Computed values

HSE run on cubic zinc rhodium selenide ZnRh₂Se₄ (Fd-3m, #227), vacant zinc site finished: (-1/-2) CTL above the VBM = 0.59 eV, (-1/-2) CTL below the CBM = 0.75 eV
r²SCAN with HSE06 band edges run on C-type Dy₂O₃, nitrogen dopant on an oxygen site, in the growth that favours it most finished: defect formation energy E^f for a mid-gap Fermi level = 1.75 eV
r²SCAN+rVV10 with HSE06 band edges run on AgMgGaSe3 (Cm), Si on Ga's site, in the growth that favours it most (remark: further charges may be stable) finished: defect formation energy E^f for a mid-gap Fermi level = 0.89 eV
r²SCAN run on trigonal barium niobium oxide Ba₅Nb₄O₁₅ (P-3m1, #164), neutral vacant oxygen site, site 6i at 0.16 0.84 0.39, O-rich finished: E_f = 5.71 eV